First-principles data

r2SCAN+rVV10 predicts that the bismuth scandium sulfide Bi3ScS6 (P21/m) has a volume per atom of 24.1 Å³/atom.